Simulation summary

Within Boltzmann equation in r2SCAN, Zn2GaO2N in Cmc21, no. 36 (temperature: 300) is found to have a direction-averaged lattice contribution to the thermal conductivity at 300 K from Boltzmann transport theory at the r2SCAN level of 36.18 W m-1 K-1, a 300 K lattice thermal conductivity (LTC) in the lowest-κ direction from r2SCAN Boltzmann transport calculations of 26.55 W m-1 K-1, a max-to-min anisotropy ratio of the phonon thermal conductivity at 300 K from r²SCAN BTE calculations of 1.56, a mean phonon Γ/ω at 300 K (r2SCAN BTE) of 0.78 % and a coherence fraction κ_C/(κ_P + κ_C) at 300 K from r2SCAN BTE calculations of 0.76 %.
VReO4 in C2/m, no. 12 was studied in r2SCAN, where its density equals 8.09 g/cm^3, its E_compound − E_competing phases equals -17 meV per atom, its energy of cohesion equals 6.09 eV atom⁻¹ and its density of states at the Fermi level equals 0.21 per eV per atom.